1. SrSn5Te6 [C2/m], (010) surface, 6.7 Å film: SevenNet-0 (machine-learned potential) surface energy 0.31 J/m2
2. SrNiCuSi [R3m]: LDA (remark: doubtful: it includes the strain energy of another functional's geometry) formation energy -0.43 eV/atom
3. CsNa2F3 [Immm]: GGA-PBEsol elastic Debye temperature 275.3 K
4. ZnMoN2 [P63/mmc], (11-20) surface, 5.8 Å thick film: r2SCAN+rVV10 ionization potential 4.08 eV
5. NbVO5 [P21/m], (010) surface, 9.2 Å film: HISS ionization potential 8.33 eV
6. Zn3PBrI2 [Pm]: HISS calculated widest gap near the Fermi level 3.144 eV, calculated gap between filled and empty levels 3.144 eV
7. Co2AlSi [P4/mmm]: HSE calculated band gap 0.00 eV
8. IrCo5 [P-62m]: PBEsol+DMFT largest lasting moment of a d shell in the paramagnet 0.647 μB, largest instantaneous moment of a d shell 1.600 μB, mass enhancement of the quasiparticles 1.863